First-principles data

Compound; Space group; Theory; Result
NaYPd10; P6/mmm; PBEsol; "unit-cell parameter a 5.212 angstrom; c-axis length 8.784 angstrom"
MgAl2HfO6; Imm2; PBE; "unit-cell parameter a 5.203 angstrom; unit-cell parameter b 7.574 angstrom; c-axis length 4.995 angstrom"
InGa2Al3N6; P3m1; PBE; "unit-cell parameter a 3.225 angstrom; c-axis length 15.80 angstrom"
ordered Sr0.8Ca0.2Cl2; Immm; PBEsol; "unit-cell parameter a 4.857 angstrom; unit-cell parameter b 6.862 angstrom; c-axis length 24.20 angstrom"